Calculated properties

formula & system & theory & perpendicular kinetic energy E$_⊥$ of N at 37.29 fs [eV] & perpendicular kinetic energy E$_⊥$ of N at 48.36 fs [eV] & perpendicular kinetic energy E$_⊥$ of N at 57.92 fs [eV] & perpendicular kinetic energy E$_⊥$ of N at 69.2 fs [eV] \\
\hline
TiN(111), with a full layer of O in the places of the next N & recoil ejection of N from the surface, kick along the outward normal to the N atom, which has 6 N-Ti bonds to the surface and lies 2.18 Å below the highest atom, 0.93 nm² cell at 0 K, one trajectory after a recoil of 18.31 eV & r²SCAN molecular dynamics & 1.93 & 1.60 & 1.64 & 1.67 \\